When NiPtGeSi (Pm) is calculated with DFT-PBEsol, the near-Fermi-level density of states (DOS, window half-width ≈ 0.4 eV) is 0.330 states/eV per atom.
We ran rev-vdW-DF2 on ZrNbB4 (Immm) and found that its near-Fermi-level density of states (DOS, window half-width ≈ 0.4 eV) is 0.246 states/eV per atom.
When the neutral Pt_Ge defect (7-fold site) in Ge₂PdPt (P2₁) (32-atom supercell) is calculated with optB88-vdW, the near-Fermi-level density of states (DOS, window half-width ≈ 0.4 eV) is 0.356 states/eV per atom.
We ran LAK on hafnium monocarbide (I4/mmm) ((001) biaxial strain, ε_∥ = +1%) and found that its near-Fermi-level density of states (DOS, window half-width ≈ 0.4 eV) is 0.116 states/eV per atom.